Calculated properties

Pd3AuCu2Sn8 (Pm) | HSE12s (remark: doubtful: it includes the strain energy of another functional's geometry) | energy of mixing from Pd2CuSn4 and Au2CuSn4 in the R-3m structure: -1.591 meV/atom